AcLa2Cs3S6 (C2/m) by r²SCAN+rVV10 → energy separation ΔE to the next valence band 0.00 eV
NiHf2C (Cmcm) by DFT-r2SCAN → N(E_F) including spin-orbit coupling 0.40 per eV per atom, E_coh with spin-orbit coupling 6.81 eV/atom